substitutional Zn on the Cu site in amorphous Cu50Ta50, average over sites by PBEsol on r2SCAN geometries (remark: the same calculation in r2SCAN missed its lab check; a learned potential made the glass; only 2 sites gave a value; sites were chosen for an easy hop of the host's atom) => E_a(vacancy hop) − E_a(Cu self-hop), from barrier difference minus vacancy binding -0.20 eV
substitutional Ge on the Cu site in amorphous Cu50Ta50, average over sites by r²SCAN (remark: this method missed its lab check; a learned potential made the glass; only 1 site gave a value; sites were chosen for an easy hop of the host's atom) => E_a(vacancy hop) − E_a(Cu self-hop), from barrier difference minus vacancy binding 0.26 eV